First-principles data

hydroxylated monoclinic HfO2(001), with 7.6 bridging OH per nm², F atom (bonded to N; one of 3 alike) of intact adsorbed NF3, coverage 0.95 per nm²
functional: r2SCAN+rVV10
remark: at best metastable, as a reacted form is lower
internuclear distance of the fluorine-nitrogen bond: 1.37 Å
z − z(top heavy atom of the adsorbate-free surface): 2.1 Å